compound & case & functional & remark & log10 of the net rate per site in s⁻¹, ignoring competing reactions (150 °C) & log10 of the net rate per site in s⁻¹, ignoring competing reactions (250 °C) & log10 of the net rate per site in s⁻¹, ignoring competing reactions (350 °C) \\
\hline
non-crystalline HfO$_2$ with 6.7 surface OH groups per square nanometer & reaction [C5H7O2]* + Ru(tmm)(CO)3 → [C5H7O2]Ru(tmm)(CO)2* + CO (Ru(tmm)(CO)3 = tricarbonyl(trimethylenemethane)ruthenium) at a full inhibitor layer of acetylacetone (enol) (bound by Hacac + OH* → C5H7O2* + H2O; 3.3 per nm²), less one molecule per cell,, cell footprint 1.19 nm², gas pressure set to 10 Pa & transition-state theory on HSE06-D3(BJ)//r2SCAN+rVV10 & not checked against measurements; an unconfirmed saddle; one patch of a glass that a learned potential made; with estimated vibrations & -21.3 & -17.3 & -14.6 \\